First-principles data

1. Sr$_5$Ti$_5$O$_{13}$ [P$\bar{1}$], (001)-oriented surface: DFT (r2SCAN) WF 3.11 eV
2. Hf$_5$ZrN$_5$ [C2/m], (010)-oriented surface: DFT (r2SCAN) WF 2.73 eV
3. Cu$_3$HgTe$_2$ [C2/m], (001)-oriented surface: r2SCAN+rVV10 WF 5.02 eV
4. Tb$_2$Mg [I4/mmm], (102)-oriented surface: DFT (r2SCAN) WF 3.32 eV